DFT results

| crystal | system | functional | remark | relative electronic energy of the sextet (quartet = 0) [eV] |
|---|---|---|---|---|
| gaseous OsI | name: osmium monoiodide | r²SCAN-D4//ωB97X-D3(BJ) | an electronic state is unsure | 0.33 |
| gaseous ReF3⁻ | quartet, anion of: rhenium trifluoride | r²SCAN-D4//ωB97X-D3(BJ) | - | 0.33 |
| gaseous FeI2(CO)⁺ | quartet, rearranged, cation of: carbonyldiiodoiron | B2GP-PLYP-D3(BJ)//ωB97X-D3(BJ) | - | 0.11 |
| gaseous FeI2(CO)2⁺ | quartet, rearranged, cation of: dicarbonyldiiodoiron | B2GP-PLYP-D3(BJ)//ωB97X-D3(BJ) | - | 0.12 |
| gaseous WHF⁻ | quartet, anion of: fluorohydridotungsten | B2GP-PLYP-D3(BJ)//ωB97X-D3(BJ) | a ground state's spin is unsure | 0.13 |
| gaseous CoO(OH)2 | name: dihydroxooxocobalt | ωB97M-V//ωB97X-D3(BJ) | - | 0.40 |
| gaseous CoOCl2 | name: dichlorooxocobalt | r²SCAN-D4//ωB97X-D3(BJ) | - | 0.60 |
| gaseous RuFCl3⁻ | quartet, anion of: trichlorofluororuthenium | B2GP-PLYP-D3(BJ)//ωB97X-D3(BJ) | - | 0.40 |